Task: estimate the hybrid DFT (HSE06) result for Se on the shared Ge/Si sublattice at the interface of Ti5Si3(0001) with Si0.5Ge0.5(111) (1.88×10¹⁴ per cm²) (remark: another sort of site lies lower; a lone dopant may differ; an idealized interface; the same calculation in r2SCAN failed its lab check).
Answer: electron Schottky barrier height shift, doped minus undoped -0.04 eV

Q: What does r²SCAN+rVV10 give for R-3m KLaO2(10-14)/I-42d AgGaTe2(110)?
A: The ideal work of separation is 0.67 J m-2, the closest atomic contact across the interface is 1.84 Å and the interface dipole is -2.65 eV.

Task: estimate the r²SCAN+rVV10 with HSE06 band edges result for Pnnm Pd2B(101) on P4/nmm SnO(001) (remark: this method failed a lab check: a barrier's change between two metals on one substrate).
Answer: n-type SBH -0.30 eV and p-type SBH 0.55 eV

Task: estimate the r²SCAN+rVV10 result for Rh(111) in contact with SrSnO3(001) (remark: the interface didn't stay intact).
Answer: equilibrium interfacial distance d0 1.45 Å

Task: estimate the r²SCAN+rVV10 with HSE06 band edges result for P-3m1 TiS2(0001) contacted by I41md TaP(101) (remark: this method failed a lab check: a barrier's change between two metals on one substrate).
Answer: n-type SBH 0.24 eV and p-type SBH 0.37 eV

Task: estimate the r²SCAN+rVV10 result for P-31m Ta2N(10-10)/Pnma SrCaSi(001).
Answer: closest atomic contact across the interface 2.49 Å and interface dipole 1.79 eV

Task: estimate the r²SCAN with HSE06 band edges result for a-ZrO2 with a largely disordered Lu3W metal gate, with 4.5 interfacial O atoms per nm² (remark: a learned potential made the glass; doubtful).
Answer: p-type SBH 4.417 eV

Q: What does DFT (r2SCAN) give for Re dissolved in Pt at 500 K?
A: The Gibbs free energy of grain boundary segregation is -0.096 eV, the lowest site segregation energy ΔE_seg is -0.360 eV and the volume change per dissolved impurity atom is -1.159 Å^3.

Q: What does DFT (r2SCAN) give for an a-Ga2Zr2O7 gate dielectric on 4H-SiC (remark: a learned potential made the glass)?
A: The density of the dielectric is 4.960 g/cm^3 and the optical permittivity of the dielectric is 3.834.

Q: What does r²SCAN+rVV10 give for Fm-3m ZrN(100) on P42/nmc Zn3P2(001)?
A: The closest atomic contact across the interface is 2.30 Å and the interface dipole is -0.77 eV.

Task: estimate the DFT (r2SCAN) result for VPd3 on AlN(000-1).
Answer: γ_int 1.89 J m-2

Q: What does r²SCAN+rVV10 give for Fm-3m Au(110)/F-43m ZnSe(110) (remark: this method failed a lab check: work of separation)?
A: The ideal work of separation is 0.88 J m-2.

Q: What does a dielectric-dependent hybrid + SOC give for the junction between β-(Al0.75Ga0.25)2O3 and β-(Al0.375Ga0.625)2O3, pseudomorphic on β-Al0.5Ga1.5O3(−201) (remark: this method failed a lab check: barrier for holes)?
A: The VBO (β-(Al0.75Ga0.25)2O3 relative to β-(Al0.375Ga0.625)2O3) is -0.262 eV.

Task: estimate the r²SCAN+rVV10 result for F-43m GaSb(110)/F-43m CdSe(110).
Answer: VBO (GaSb relative to CdSe) 1.33 eV

Task: estimate the r²SCAN+rVV10 result for Fm-3m Ni(110)/Pm-3m YPt3(110).
Answer: ideal work of separation 4.15 J m-2, closest atomic contact across the interface 2.39 Å and V_CPD -0.34 eV

Task: estimate the dielectric-dependent PBE0 result for an a-Ga0.8Y0.2O1.5 gate dielectric on 4H-SiC (remark: a learned potential made the glass).
Answer: calculated energy gap of the insulator 4.906 eV

Q: What does r²SCAN+rVV10 give for Cu(111) in contact with tetragonal zirconia-structured ZrO2(001)?
A: The equilibrium interfacial distance d0 is 1.94 Å.

Q: What does r²SCAN+rVV10 with HSE06 band edges give for P-43m Cu3VSe4(110)/Fm-3m CeO2(110)?
A: The VBO (Cu3VSe4 relative to CeO2) is 2.12 eV and the CBO (Cu3VSe4 relative to CeO2) is 0.34 eV.

Q: What does r²SCAN+rVV10 with HSE06 band edges give for C2/m As2Te3(201)/F-43m InP(110)?
A: The VBO (As2Te3 relative to InP) is 0.20 eV and the CBO (As2Te3 relative to InP) is -0.52 eV.

Task: estimate the DFT (r2SCAN) result for Er3Si5(0001)/Si(111) interface with Sb substituted for Si (0.65×10¹⁴ per cm²) (remark: an idealized interface; this method failed its lab check).
Answer: energy of segregation from the silicon interior to the interface -0.68 eV and bulk-to-interface segregation energy ΔE_seg (Er3Si5 bulk reference) 0.28 eV

Task: estimate the hybrid DFT (HSE06) result for Fd-3m Ge(100)/I-42d MgSiAs2(001), fit 2 (remark: this method missed its lab check).
Answer: VBO (Ge relative to MgSiAs2) 1.71 eV and CBO (Ge relative to MgSiAs2) 0.67 eV

Task: estimate the r²SCAN+rVV10 result for P6422 TaSi2(0001) on Fm-3m CaO(100) (remark: this method failed a lab check: work of separation).
Answer: ideal work of separation 1.05 J m-2

Q: What does HSE06 + SOC give for the junction between InP and In0.875Ga0.125As0.125P0.875, pseudomorphic on GaP0.375Sb0.625(001)?
A: The CBO (In0.875Ga0.125As0.125P0.875 relative to InP) is -0.046 eV, the VBO (InP relative to In0.875Ga0.125As0.125P0.875) is -0.061 eV, the calculated band gap of InP is 1.393 eV and the calculated band gap of In0.875Ga0.125As0.125P0.875 is 1.286 eV.

Task: estimate the dielectric-dependent PBE0 result for an a-Sc0.9P0.1O1.6 gate dielectric on GaN (remark: a learned potential made the glass).
Answer: calculated energy gap of the insulator 6.356 eV

Q: What does r²SCAN+rVV10 with HSE06 band edges give for P63/mmc MoS2(0001)/Pa-3 PtP2(110)?
A: The VBO (MoS2 relative to PtP2) is -0.12 eV and the CBO (MoS2 relative to PtP2) is -0.43 eV.

Q: What does r²SCAN+rVV10 with HSE06 band edges give for Fm-3m Li2Te(111) contacted by Pm-3n V3Sn(111) (remark: this method failed a lab check: a barrier's change between two metals on one substrate)?
A: The n-type SBH is 0.89 eV and the p-type SBH is 2.03 eV.

Task: estimate the r²SCAN+rVV10 result for Ti(0001) in contact with Ti-terminated Ti2AlN(0001).
Answer: equilibrium interfacial distance d0 2.45 Å

Task: estimate the r²SCAN+rVV10 with HSE06 band edges result for a GeI2/HfSe3 van der Waals heterostructure (remark: this method failed a lab check: barrier for holes).
Answer: VBO (HfSe3 relative to GeI2) 0.568 eV

Q: What does r²SCAN+rVV10 give for I4/mmm VNi3(101)/Pm-3m Fe4N(110)?
A: The ideal work of separation is 5.24 J m-2, the closest atomic contact across the interface is 2.32 Å and the V_CPD is 0.69 eV.

Q: What does r²SCAN with hybrid band edges give for an a-Al0.9Sc0.1O1.5 gate dielectric on GaN (remark: a learned potential made the glass; this method failed a lab check: barrier for electrons)?
A: The conduction band offset (CBO, Al0.9Sc0.1O1.5 relative to GaN) is 2.425 eV.

Q: What does r²SCAN+rVV10 give for Fm-3m LaP(100)/F-43m LiAlGe(100)?
A: The ideal work of separation is 1.48 J m-2, the closest atomic contact across the interface is 2.34 Å and the interface dipole is -0.98 eV.

Task: estimate the r²SCAN+rVV10 result for Cmcm InPO4(010)/Pmc21 InGaN2(110) [wurtzite (10-10)].
Answer: ideal work of separation 2.32 J m-2, closest atomic contact across the interface 1.86 Å and interface dipole 3.05 eV